Calculated properties

With ωB97X-D3(BJ), we obtain for gaseous Cu(acac)2⁻ (singlet, anion of: bis(acetylacetonato)copper) a minimum center–ligand bond length r(Cu–O) of 2.092 angstrom, a max. central atom-ligand distance d(Cu-O) of 2.114 angstrom, a smallest angle subtended at copper by two bonded oxygen atoms of 90 degrees and a largest O–Cu–O bond angle of 121 degrees.